compound, space group, case, method, ¹⁷O Fermi contact term [MHz], "axial component of the ¹⁷O hyperfine tensor, (A∥ − A_iso)/2 [MHz]", ∫(ρ↑ − ρ↓) dV over the atom's Voronoi cell [electrons]
HfZrO4, Pc, "W on Hf's site next to a vacancy of O, polar orthorhombic phase, Hf and Zr in alternate (001) planes, charge +3, spin 1/2, on the O site with 2 Hf and 2 Zr at a mean 2.19 Å, about C1 symmetry, nucleus: O with 1 W at 1.98 Å and 2 Zr at 2.08 to 2.21 Å, 1.98 Å from the atom with the most spin", DD-PBE0 on HSE06 geometries, -2.48, -8.43, 0.062